First-principles data

orthorhombic Ni1 Pt1 Si2 (No. 26), uniaxial ε_[010] = +2%, ε⊥ = 0 by MACE-MPA-0 (machine-learned potential) → energy relative to the unstrained cell 3.848 meV/atom, uniaxial stress, positive in tension 4.358 GPa
HfTi2V2N5 (R-3m), -1.6% uniaxial strain along [0001] by PET-OMat-S (machine-learned potential) → energy relative to the unstrained cell 2.477 meV/atom, uniaxial stress, positive in tension -5.081 GPa
baddeleyite-type NbNO (No. 14), +1.5% (001) biaxial strain by MACE-MPA-0 (machine-learned potential) → energy relative to the unstrained cell 5.784 meV/atom, mean in-plane stress, positive in tension 5.470 GPa
tetragonal N5 Sc4 Y1 (No. 139), uniaxial ε_[001] = +1%, ε⊥ = 0 by PET-OMat-S (machine-learned potential) → energy relative to the unstrained cell 1.293 meV/atom, uniaxial stress, positive in tension 3.348 GPa
rhombohedral C2 Hf1 Si1 (No. 160), +0.75% (0001) biaxial strain by DFT (PBE) → energy relative to the unstrained cell 1.486 meV/atom, mean in-plane stress, positive in tension 2.359 GPa
rhombohedral Li5 Sb1 (No. 155), +1.6% (0001) biaxial strain by PET-MAD-S 1.6 (machine-learned potential) → energy relative to the unstrained cell 1.331 meV/atom, mean in-plane stress, positive in tension 0.713 GPa
S2 Zr1, nanosheet, uniaxial strain of +2% parallel to the shortest primitive vector by DFT (PBE) → energy relative to the unstrained cell 3.281 meV/atom, uniaxial stress, positive in tension 1.369 N/m
tetragonal Ba2 O6 Sn1 Ti1 (No. 99), +0.5% (001) biaxial strain by DFT (PBE) → energy relative to the unstrained cell 0.527 meV/atom, mean in-plane stress, positive in tension 1.372 GPa